Calculated properties

Crystal	Case	Theory	Remark	Activation barrier relative to the adsorbed reactant [eV]	TS energy shift, covered minus clean surface, gas-referenced [eV]
step 1,3-cyclohexadiene* → cyclo[CH2CHCHCHCHCH]* + H* on Ir(111) bearing a precoverage of 2.9 CH2CHCH2 per nm²	1.03 nm² cell, chd: 1,3-cyclohexadiene	r²SCAN+rVV10//rev-vdW-DF2	the same calculation in rev-vdW-DF2 missed its lab check on clean surfaces' barriers; the layer rearranges into a higher form than its reference, and a lower one may exist	0.54	0.89